Simulation summary

[r2SCAN ΔSCF on HSE06 geometries] orthorhombic-phase (100) Hf0.5Zr0.5O2 on top of a-SiO2, Zr atom (bonded to 6 O at 1.99 to 2.79 Å and 1 Cl at 2.50 Å; bonded to the added Cl; 1.5 Å into the orthorhombic Hf0.5Zr0.5O2 from the interface) at an O vacancy with added Cl (charge +1; 0.1 Å into the amorphous SiO2 from the interface) in a stack (remark: atoms' shifts narrowly missed their lab check; one small model of the interface; the alloy is an ordered stand-in): ΔBE (Zr 3d, same atom, with defect minus without) = 0.06 eV
[HSE06 ΔSCF on r2SCAN geometries] monoclinic ZrO2 in P21/c, C on O's site next to interstitial H, charge +3, on the O site with 3 Zr at 2.05 to 2.16 Å, atom: Zr with 6 O at 2.09 to 2.17 Å and 1 C at 2.24 Å, 2.2 Å from the defect (remark: such values missed their lab check, which had only other elements): change in zirconium 3d binding energy from its perfect-crystal value = -0.12 eV